Computed values

| crystal | symmetry | system | theory | result |
|---|---|---|---|---|
| monoclinic copper uranium chloride (CuUCl6) | C2/m | - | r²SCAN+U+rVV10 | mean Bader basin volume (Cu) 12.1 Å³; mean Bader basin volume (U) 17.2 Å³; mean Bader basin volume (Cl) 28.5 Å³ |
| CaMgSi2O6 | C2/c | - | r²SCAN | electrons per atom (filled shells, Si 3p) 0.9; band centre from the valence band top (filled shells, Si 3p) -3.90 eV; electrons per atom (filled shells, O 2p) 5.3; band centre from the valence band top (filled shells, O 2p) -2.10 eV |
| cubic BaRhSn intermetallic | P213 | Mössbauer signal from 119Sn nuclei | r²SCAN | isomer shift against CaSnO3 or SnO2 (Sn) 1.92 mm/s; quadrupole splitting (Sn) -1.68 mm/s; field gradient Vzz (Sn) 20.2 ×10²¹ V/m²; field gradient's asymmetry (Sn) 0.00 |
| tetragonal IrGaAl4 intermetallic | I41/amd | - | r²SCAN | bulk modulus 104 GPa |
| La2Cu4InGa3 | P-4m2 | - | r²SCAN | resistivity times mean free path along worst axis 18.8 ×10⁻¹⁶ Ω m² |
| C6H8O6 | P21 | - | r²SCAN+rVV10 | mean Bader basin volume (C) 5.9 Å³; mean Bader basin volume (H) 4.0 Å³; mean Bader basin volume (O) 14.8 Å³ |
| rhombohedral potassium barium gold hydride (KBaAu3H6) | R3 | - | r²SCAN | electron density of states mass 0.63 m_e; effective density of conduction states at 300 K 1.2e+19 per cm³; distance to the next conduction band 0.55 eV; hole mass 4.7 m_e; hole density of states mass 6.3 m_e; effective density of valence states at 300 K 4e+20 per cm³ |
| Cs(C2HO4)(C2H2O4)·2H2O | P-1 | - | r²SCAN+rVV10 | mean Bader charge (Cs) 0.92 e; mean Bader charge (H) 0.65 e; mean Bader charge (C) 1.75 e; mean Bader charge (O) -1.25 e |